Compound  Space group  Method  Net magnetic moment [μB/atom]
Ni₇Ge₄  Imm2, #44  r2SCAN  0.0
ScZr₄Te₈  R3̄m, #166  r2SCAN+rVV10  0.0
Ba₃Mn₂IrO₉  R3̄m, #166  r2SCAN  0.0
Mg₃V₂O₈  Cmce, #64  r2SCAN+rVV10  0.0
ScAsO₃  R3m, #160  HSE06  0.0
Sr11PbV24O72  Pm  r2SCAN  0.0
ordered In₀.₈₇₅Al₀.₁₂₅Sb  F4̄3m, #216  HSE06+D3  0.0
Ca₂CuGa  P2₁/m, #11  r2SCAN  0.0